BeSeO$_{3}$·H$_{2}$O (P2$_{1}$2$_{1}$2$_{1}$) was studied in r2SCAN (remark: signs depend on the cell's orientation), where its ions' part of the Pockels coefficient (r63) equals 0.44 pm/V, its ions' part of the Pockels coefficient (r52) equals 0.37 pm/V and its ions' part of the Pockels coefficient (r41) equals 0.00 pm/V.
Within r2SCAN, TbBS3 (Pna21) (remark: signs depend on the cell's orientation) is found to have an ions' part of the Pockels coefficient (r42) of -1.46 pm/V, an ions' part of the Pockels coefficient (r23) of -1.14 pm/V, an ions' part of the Pockels coefficient (r33) of 0.30 pm/V, an ions' part of the Pockels coefficient (r13) of -0.34 pm/V and an ions' part of the Pockels coefficient (r51) of -0.47 pm/V.
CuPt-ordered GaAs$_{0.5}$P$_{0.5}$ was studied in r2SCAN (remark: signs depend on the cell's orientation), where its ions' part of the Pockels coefficient (r33) equals 0.78 pm/V, its ions' part of the Pockels coefficient (r22) equals -0.56 pm/V, its ions' part of the Pockels coefficient (r13) equals -0.39 pm/V and its ions' part of the Pockels coefficient (r51) equals -0.40 pm/V.
HgZn$_{2}$Te$_{3}$ (Cc) was studied in r2SCAN and r2SCAN+rVV10 (remark: signs depend on the cell's orientation), where its ions' part of the Pockels coefficient (r33) equals -2.26 pm/V, its ions' part of the Pockels coefficient (r21) equals -1.51 pm/V, its ions' part of the Pockels coefficient (r62) equals -1.06 pm/V, its ions' part of the Pockels coefficient (r11) equals 0.78 pm/V, its ions' part of the Pockels coefficient (r23) equals 1.36 pm/V and its ions' part of the Pockels coefficient (r51) equals 0.95 pm/V.
ordered Ba$_{0.5}$Ca$_{0.5}$Al$_{2}$O$_{4}$ (Imm2) was studied in r2SCAN (remark: signs depend on the cell's orientation), where its ions' part of the Pockels coefficient (r51) equals -0.71 pm/V, its ions' part of the Pockels coefficient (r13) equals -0.31 pm/V, its ions' part of the Pockels coefficient (r42) equals -0.23 pm/V, its ions' part of the Pockels coefficient (r33) equals -0.60 pm/V and its ions' part of the Pockels coefficient (r23) equals 0.03 pm/V.
Within r2SCAN, Hf$_{2}$ZrNi$_{4}$Sb$_{4}$ (I$\bar{4}$2m) (remark: signs depend on the cell's orientation) is found to have an ions' part of the Pockels coefficient (r41) of -0.48 pm/V and an ions' part of the Pockels coefficient (r63) of -0.46 pm/V.
half-Heusler LiAlSi was studied in r2SCAN (remark: signs depend on the cell's orientation), where its ions' part of the Pockels coefficient (r41) equals -0.25 pm/V.
ordered WTe$_{0.5}$Se$_{1.5}$ (P3m1) was studied in r2SCAN and r2SCAN+rVV10 (remark: signs depend on the cell's orientation), where its ions' part of the Pockels coefficient (r33) equals -0.26 pm/V, its ions' part of the Pockels coefficient (r51) equals -0.04 pm/V, its ions' part of the Pockels coefficient (r22) equals -0.01 pm/V and its ions' part of the Pockels coefficient (r13) equals -0.05 pm/V.
LuTa$_{7}$O$_{19}$ (P$\bar{6}$c2) was studied in r2SCAN (remark: signs depend on the cell's orientation), where its ions' part of the Pockels coefficient (r22) equals -0.23 pm/V.
Ba$_{2}$LaAlS$_{5}$ (Cmc2$_{1}$) was studied in r2SCAN and r2SCAN+rVV10 (remark: signs depend on the cell's orientation), where its ions' part of the Pockels coefficient (r23) equals -1.12 pm/V, its ions' part of the Pockels coefficient (r42) equals -0.85 pm/V, its ions' part of the Pockels coefficient (r33) equals -0.33 pm/V, its ions' part of the Pockels coefficient (r13) equals 0.12 pm/V and its ions' part of the Pockels coefficient (r51) equals 0.05 pm/V.
NbIrSn (F-43m) was studied in r2SCAN (remark: signs depend on the cell's orientation), where its ions' part of the Pockels coefficient (r41) equals -0.93 pm/V.
half-Heusler NbIrGe was studied in r2SCAN (remark: signs depend on the cell's orientation), where its ions' part of the Pockels coefficient (r41) equals -0.78 pm/V.